Computed values

Task: estimate the optB88-vdW result for tetragonal PoGa2S4 (#87).
Answer: elastic Debye temperature 242.7 K

Task: estimate the MACE-MPA-0 (machine-learned potential) result for orthorhombic Co4RuWSi4 (#65).
Answer: elastic Debye temperature 303.6 K

Task: estimate the HISS result for orthorhombic TaW5 (#65).
Answer: elastic Debye temperature 382.7 K

Q: What does PBEsol give for Zr2PtNiGe2 (P-4m2)?
A: The elastic Debye temperature is 363.9 K.